DFT results

Formula & Space group & System & Theory & Remark & Result & expt. \\
\hline
(100)-oriented WRu$_{3}$ surface & I4/mmm & film 7.6 angstroms in thickness & optB88-vdW & doubtful: it includes the strain energy of another functional's geometry & surface formation energy 3.2 J m-2 & - \\
ScIrGa$_{2}$ & - & (110)-oriented slab, ~8 Å thick, indexed on the ordered crystal's axes, outermost Sc replaced by Hf & DFT-HSE06 & - & DOS near E$_{F}$ (about ±0.2 eV) 0.394 states/eV per atom & - \\
Y$_{8}$BTe$_{4}$Se$_{3}$ & R$\bar{3}$m & P-on-Te substitution (site 1 of 2), on 1 of 8 sublattice sites & DFT-PBEsol & - & ΔE$_{sub}$ 0.8 eV & - \\
Cs3ClBr2 & P-3m1 & neutral Cs vacancy (next to 3 Br and 3 Cl), 24-atom cell & DFT-HSE06 & - & net spin magnetization integrated over the cell 1 Bohr magnetons; largest local magnetic moment (spin contribution) 0.224 Bohr magnetons & - \\
SrPdAg$_{4}$ & F$\bar{4}$3m & La-on-Sr substitution, on 1 of 4 sublattice sites & rVV10 & doubtful: it includes the strain energy of another functional's geometry & ΔE$_{sub}$ -0.5 eV & - \\
(110)-oriented Sr$_{3}$CaS$_{4}$ surface & P4/mmm & film 11.8 angstroms in thickness & AM05 & - & ionisation energy 4.1 eV & - \\
Ta$_{3}$Ir$_{5}$ & Pbam & - & BEEF-vdW & - & computed bandgap energy 0.0 eV & - \\
La2W3O12 & C2/c & Pb substituting for W (4-fold site), 1 in 6 & DFT-r2SCAN & - & net spin magnetization integrated over the cell 2 Bohr magnetons; largest local magnetic moment (spin contribution) 0.531 Bohr magnetons & - \\
In$_{6}$GaAlN$_{8}$ & P3m1 & neutral N monovacancy (site 3 of 4), 32-atom supercell & DFT-r2SCAN & - & average nearest-neighbor outward relaxation at the defect site -0.036 Å; maximum displacement of a host atom from its unrelaxed position 0.160 Å & - \\
Co2FeAl & Fm-3m & Li substituting for Fe, 1 in 8 & DFT-PBEsol & - & DOS near E$_{F}$ (about ±0.4 eV) 0.456 states/eV per atom; spin polarization near the Fermi level 7.99 %; net spin magnetization integrated over the cell 32.95 Bohr magnetons; largest local magnetic moment (spin contribution) 2.723 Bohr magnetons & - \\
SrMgSn & Pnma & - & DFT-PBEsol & - & formation energy -0.6 eV per atom & - \\
SrHfO$_{3}$ & Cmcm & - & DFT-PBEsol & - & computed bandgap energy 3.5 eV & SrHfO3 (cubic perovskite, Pm-3m): band gap 6.1 eV \\
In5S8 & I-4m2 & neutral S interstitial, 26-atom cell, S-rich & PET-OMAD-S (machine-learned potential) & - & formation energy E$_{f}$ -1.1 eV & - \\
Y5ZrN6 & C2/m & - & SevenNet-0 (machine-learned potential) & - & volume 14 A^3/atom & - \\
Y$_{4}$Ir$_{7}$Ge$_{6}$ & Im$\bar{3}$m & neutral Ir antisite on the Y site, 34-atom simulation cell, with respect to the elemental phases & PET-OMat-S (machine-learned potential) & - & formation energy E$_{f}$ 4.3 eV & - \\
HfNi$_{8}$ & I4/mmm & - & rev-vdW-DF2 & doubtful: it includes the strain energy of another functional's geometry & formation energy -0.2 eV per atom & - \\
Ba4Cd4P4BrCl3 & R3m & - & rev-vdW-DF2 & - & formation energy -1.2 eV per atom & - \\
Ca2SnO4 & Imma & Pb substituting for Sn, 1 in 4 & DFT-HSE06 & - & computed maximum gap around the Fermi energy 3.335 eV; computed energy of the lowest unoccupied state relative to the highest occupied state 3.335 eV & undoped Ca2SnO4 (Pbam): band gap 5.05 eV \\
In2AlNP2 & Imm2 & (010) surface, 7.9 Å film & r²SCAN+D3(BJ) & - & computed E$_{g}$ (direct) 0.441 eV & - \\
Sc$_{5}$MnCu$_{4}$ & P4/mmm & - & BEEF-vdW & - & DOS near E$_{F}$ (about ±0.2 eV) 0.883 states/eV per atom; spin polarization near the Fermi level -20.22 %; largest local magnetic moment (spin contribution) 3.141 Bohr magnetons & - \\
CaCuBi$_{2}$ & P4/nmm & Sb-on-Bi substitution (8-fold site), on 1 of 16 sublattice sites & r²SCAN+SOC & doubtful & DOS near E$_{F}$ (about ±0.4 eV) 0.408 states/eV per atom & - \\
Sr$_{2}$Zn$_{3}$SnGe$_{4}$ & P$\bar{4}$m2 & neutral Sr antisite on the Zn site (4-fold site), 30-atom supercell & DFT-HSE06 & - & DOS near E$_{F}$ (about ±0.4 eV) 0.208 states/eV per atom & - \\
Ti$_{4}$InGeN$_{2}$ & P$\bar{6}$m2 & O-on-N substitution, on 1 of 8 sublattice sites & DFT-r2SCAN & - & DOS near E$_{F}$ (about ±0.4 eV) 0.559 states/eV per atom & - \\
Sn4Ge5Si7 & Cm & - & DFT-r2SCAN & - & lattice parameter a 27.82 Å; b lattice parameter 4.081 Å; c-axis length 7.090 Å & - \\